Q: What does PET-OMAD-S (machine-learned potential) give for theta-Al2Cu(100) surface (6.0 Å thick)?
A: The surface energy is 1.43 J/m2.